Computed values

Calculations on the (311) surface of YbIr2 (space group Fd-3m) (ending in Yb over 3 Ir and, on the other side, ending in Ir over Yb) with r²SCAN yield an average surface energy of 2.05 J/m2 and a half the trace of the mean surface stress tensor (tensile positive) of 2.4 N/m.
Calculations on a Zn atom occupying a Sc lattice site (Zn(Sc)) in B-type Sc2O3 (space group C2/m) (Wyckoff position 4i (0.47, 0, 0.18), at the chemical potential limit that most favours the defect) with r2SCAN with HSE06 band edges (remark: further charges may be stable) yield a defect formation energy at mid-gap of 0.11 eV.
Calculations on the Re–vacancy complex (Re(Mo)–V(Mo)) in 2H-MoS2 with HSE06 yield a total magnetic moment in charge state 0 of 1 μB, a total magnetic moment in charge state -1 of 0 μB and a total magnetic moment in charge state -2 of 1 μB.
With HSE06, we obtain for the Zn–Zn complex (Zn(Ga)–Zn(Ga)) in zinc-blende GaAs an E_bind for Zn(Ga)[1-] + Zn(Ga)[1-] + h⁺ ⇌ (Zn(Ga)-Zn(Ga))[1-] (energy released on pairing) of -0.05 eV and an E_bind for Zn(Ga)[1-] + Zn(Ga)[1-] ⇌ (Zn(Ga)-Zn(Ga))[2-] (energy released on pairing) of -0.30 eV.
With r²SCAN, we obtain for the (010) surface of orthorhombic Cu2SiSeS2 (space group Imm2) (outermost layer Cu, subsurface S) a calculated electronic band gap of the surface of 0.50 eV.
Calculations on a neutral Ca vacancy (V(Ca)) in rhombohedral Ba2CaC6O6N6 (space group R-3) (Ca-rich) with r²SCAN yield a formation energy of 10.81 eV.
With r2SCAN+rVV10, we obtain for the (331) surface of antifluorite Rb2O (outermost layer Rb, subsurface O) a perpendicular relaxation of the outermost rubidium atoms away from the slab's central plane of 0.04 Å.
Calculations on ScUS4 (space group C2/m) with r2SCAN+rVV10 yield a ΔHf of -1.77 eV atom⁻¹.
Calculations on a self-trapped hole (STH) in rock-salt CaSe with r2SCAN+rVV10 (remark: no self-trapped carrier was found) yield a trapping energy of 0.00 eV.
Calculations on the (111) surface of NpPd3 (space group Pm-3m) (ending in NpPd3 over NpPd3) with r²SCAN yield a surface energy γ of 1.41 J/m2.
Calculations on an O vacancy (V(O)) in orthorhombic NaTa3O8 (space group Ibam) (16k site at (0.19, 0.36, 0.3), growth conditions most favorable to the defect) with r2SCAN with HSE06 band edges (remark: further charges may be stable) yield a defect formation energy at mid-gap of -2.12 eV.
With r2SCAN+U, we obtain for a chemically disordered alloy of Rh0.5Mo0.5O2 (space group P4_2/mnm) a cell volume per atom of 10.9 Å³/atom.